Computed values

| Crystal | Space group | System | Functional | Remark | Result | observed |
|---|---|---|---|---|---|---|
| TiNi3Ge2 | P6_3/mmc | -2.4% uniaxial deformation along [0001] | SevenNet-0 (machine-learned potential) | - | strain energy 2.774 meV per atom; uniaxial tensile stress (negative in compression) -2.975 GPa | - |
| Pt2Ni3CoAl6 | Amm2 | - | rev-vdW-DF2 | - | computed energy gap 0.00 eV | - |
| CoNi5Si6 | Pmm2 | - | DFT-LDA | - | volume per atom 11.0 Å³ per atom | - |
| CoPdO3 | R3c | R3 order with 100% unlike pairs | MACE-MPA-0 (machine-learned potential) | - | configurational energy (R-3 ordering taken as zero) 23.37 meV per atom | - |
| Ti3CoPd2Ge3 | Amm2 | +1% biaxial strain in the (001) plane | GGA-PBEsol | - | volume per atom 14.8 Å³ per atom | - |
| scheelite-type BaWO4 | - | under +2.25% shear between [001] and [110] | HSE06+BSE | - | ground-state direct-exciton binding energy 2.071 eV; lowest optically allowed excitonic transition energy 4.649 eV; BSE refractive index at 589 nm 1.919 | unstrained BaWO4 (tetragonal, I41/a): refractive index 1.84 (at 1064 nm) |
| BaO6 | C2/c | - | GGA-PBEsol | - | volume per atom 14.7 Å³ per atom | - |
| Sb2Se3 | - | nanosheet | GGA-PBEsol | doubtful: it relaxed to a cell whose proportions differ from the given one's by over 8% | conduction band minimum below the vacuum level 4.45 eV | - |
| RhPdNi2Si2 | P4mm | - | RPA@r2SCAN | - | enthalpy of formation -0.61 eV/atom | - |
| Ba3SrNb2O9 | P-3m1 | +2.4% [11-20] uniaxial strain, lateral dimensions fixed | r²SCAN | - | average distance from each atom to its closest neighbor 2.174 Å; shortest center-to-vertex distance in the Nb coordination polyhedron 1.889 Å; longest Nb bond length in the first coordination shell 1.900 Å | - |
| Sb2Ga2Se3Te3 | R3m | - | rev-vdW-DF2 | - | D(E) averaged from about 0.2 eV below to about 0.2 eV above EF 0.179 states/eV per atom | - |
| Pd3Se4 | C2/m | -1.5% uniaxial deformation along [100] | HSE | - | computed energy gap 0.00 eV | - |
| CH3F2NOS | P-1 | biaxially strained by -1% in the (100) plane | rVV10 | - | strain energy 0.130 meV per atom; mean in-plane stress (negative in compression) -0.168 GPa | - |
| Ni3B | I-42m | in the Fe3B lattice | SOGGA | - | D(E) averaged from about 0.4 eV below to about 0.4 eV above EF 0.860 states/eV per atom | - |
| Pt4In | Imma | - | TASK | doubtful | D(E) averaged from about 0.2 eV below to about 0.2 eV above EF 0.531 states/eV per atom | - |
| PtNi2Ge4 | R-3m | biaxially strained by +2.4% in the (0001) plane | HSE | - | computed energy gap 0.00 eV | - |
| C7H4F2Se | P2_1/m | external pressure of 1 GPa | r2SCAN+D4 | - | volume per atom 12.4 Å³ per atom | - |
| LiNa2F6 | P321 | - | r²SCAN | doubtful: a missing or small moment may come from starting with too little spin, or none | enthalpy of formation -1.72 eV/atom | - |
| Mo2IrO6 | P-3m1 | - | r2SCAN+rVV10 | not the ground state | net magnetic moment μ 0.44 μ_B/atom | - |
| GePb8C3 | P3m1 | - | r²SCAN | - | ρ 9.258 g/cm³; average distance from each atom to its closest neighbor 2.453 Å; cell parameter a 3.647 Å; cell parameter along the c axis 27.51 Å; first-shell ⟨d⟩ at the Pb site 2.873 Å | - |
| SrCu2GeSb2 | P-3m1 | - | PET-MAD-S 1.6 (machine-learned potential) | - | Voigt–Reuss–Hill shear modulus 12.57 GPa; isotropic Young's modulus in the Voigt–Reuss–Hill (VRH) scheme 34.83 GPa; elastic modulus C11 78.05 GPa; elastic modulus C12 60.51 GPa; elastic modulus C13 41.84 GPa; elastic modulus C33 47.03 GPa | - |
| RhAgCu5Al | Pmm2 | - | r²SCAN | - | D(E) averaged from about 0.2 eV below to about 0.2 eV above EF 0.379 states/eV per atom | - |
| Hf2PdSb3 | P-4m2 | - | HSE | - | computed energy gap 0.00 eV | - |
| Cu4GaGe3 | R3 | - | GGA-PBEsol | - | enthalpy of formation 0.06 eV/atom | - |
| YbRu2O4 | P2/m | - | r²SCAN | - | D(E) averaged from about 0.4 eV below to about 0.4 eV above EF 0.490 states/eV per atom | - |
| Y3Pt2Hg3 | P-62m | - | BEEF-vdW | - | volume per atom 23.8 Å³ per atom | - |
| KYbBr3 | Pm-3m | - | HSE | 4f levels left out | computed energy gap 5.07 eV | - |
| Hf3Pt2CoAl3 | P-62m | - | GGA-PBEsol | without LO-TO splitting | ω_max(Γ) 318 cm-1 | - |
| ordered In0.75Ga0.25N | R-3m | external pressure of 7.5 GPa | HSE | - | computed Eg (direct) 1.851 eV | - |
| Pd4In3Sn2 | C2/m | - | HSE | - | D(E) averaged from about 0.2 eV below to about 0.2 eV above EF 0.287 states/eV per atom | - |
| MgRh4ZnGa2 | P4/mmm | P4/mmm-ordered, unlike-pair fraction 67% | PBEsol+DMFT | - | long-time d-shell moment in the paramagnet (maximum over sites) 0.026 μB; maximum short-time (τ = 0) d-shell moment 1.108 μB; mass enhancement m*/m 1.114 | - |
| Hf4CB | I4_1md | in the Hf4CN lattice | MS0 | - | D(E) averaged from about 0.4 eV below to about 0.4 eV above EF 0.702 states/eV per atom | - |